Computed values

tetragonal Rh-Ni-Al compound Rh3NiAl4 (space group P4/mmm, tetragonal)
functional: HSE06
electronic DOS in a window of about ±0.2 eV centered on the Fermi energy: 0.204 states/eV per atom
VRH shear modulus G: 111.7 GPa
isotropic Young's modulus in the Voigt–Reuss–Hill (VRH) scheme: 283.7 GPa
elastic modulus C11: 324.5 GPa
elastic modulus C12: 155.3 GPa
elastic modulus C13: 134.5 GPa